DFT results

crystal, case, functional, remark, "biaxial strain coefficient of the formation energy, (110) plane, tensile strain positive [meV/%]", "strain coefficient of the formation energy for uniaxial stress along [100], tension positive [meV/%]"
niobium, substitutional platinum impurity (PtNb), PBEsol, this method makes the host too soft in shear; this method missed its lab check, 23, 14